First-principles data

Formula & Case & Functional & Remark & Energy of the crystal that it was cut from relative to the bulk rutile (P42/mnm) phase [meV per cation] \\
\hline
self-supporting (100)-cut sheet of tetragonal anatase (I41/amd) TiO2 made up of 3 layers of cations & bare surfaces & HSE06 on r²SCAN+rVV10 geometries & not checked against measurements; these methods wrongly put other TiO2 phases below rutile & -91.7 \\